| Crystal | Theory | E − E_quartz [kJ/mol per T] |
|---|---|---|
| CAN-type SiO2 at 338 K and 3 bar | PBE-D3(BJ) | 10.4 |